With MACE-MPA-0 (machine-learned potential), we obtain for tetragonal Fe6InGe [P4/mmm, tetragonal] a bulk modulus B of 157 GPa.

With PBEsol, we obtain for rhombohedral Sr2HfPbO6 [R3, rhombohedral] a formation energy from the elements of -2.60 eV atom⁻¹.

Calculations on cubic UCo4Sn [F-43m, cubic] with optB88-vdW yield a calculated band-gap energy of 0.00 eV.

Calculations on InSc3N4 [R3m] with GW (G0W0 from r²SCAN) yield a calculated smallest direct gap of 2.656 eV.

With PET-OMAD-S (machine-learned potential), we obtain for monoclinic In3Sn4 [C2/m, monoclinic] an isotropic shear modulus μ (Hill approximation) of 6.36 GPa, a VRH-averaged elastic modulus E of 18.18 GPa, a ν_VRH of 0.428, a polycrystalline longitudinal sound velocity of 2.727 km s⁻¹, a shear sound speed (polycrystalline) of 0.966 km s⁻¹ and a Debye temperature from elastic constants of 107.0 K.

With PBEsol, we obtain for Ca2AuCu4As3 [P-4m2] a formation energy from the elements of -0.49 eV atom⁻¹.

Calculations on monoclinic Ba2ZrBiO6 [P21/c, monoclinic] with PBEsol yield a DOS within ~0.4 eV of EF of 0.198 states/eV per atom.

Calculations on CsCl-type CaO (at 2 GPa) with AM05 yield an average electron effective mass of 0.57 m_e. Experiment gives CaO (phase not stated) at ambient pressure an electron mass of 0.5 m_e (700 K, Hall mobility).

With r²SCAN+rVV10, we obtain for tetragonal RuCo3CuAl3 [P4mm, tetragonal] a DOS within ~0.2 eV of EF of 0.522 states/eV per atom, a near-EF spin polarization of -36.03 % and a max. atomic spin moment ms of 1.996 μ_B.

With WC, we obtain for tetragonal RuCo2CuAl4 [I4/mmm, tetragonal] a DOS within ~0.2 eV of EF of 0.373 states/eV per atom.

Calculations on monoclinic Sn6S5 [C2/m, monoclinic] (-0.8% uniaxial strain along [001]) with MVS yield a DOS within ~0.4 eV of EF of 0.254 states/eV per atom.

Calculations on hexagonal Co5Al [P-62m, hexagonal] (+2% biaxial strain in the (0001) plane) with PBEsol yield a magnetization M of 1.14 Bohr magnetons per atom.

Calculations on trigonal ZrMo2Se8 [P-3m1, trigonal] with r2SCAN yield a calculated smallest direct gap of 0.494 eV.

Calculations on tetragonal LaRuOsSi2 [I-4m2, tetragonal] with HSE06 yield a calculated band-gap energy of 0.00 eV.

Calculations on cubic Na2CoF6 [Fm-3m, cubic] with HSE06 yield a calculated band-gap energy of 2.05 eV.

Calculations on orthorhombic MgIr2N6 [Cmmm, orthorhombic] with r2SCAN yield a formation energy from the elements of 0.97 eV atom⁻¹.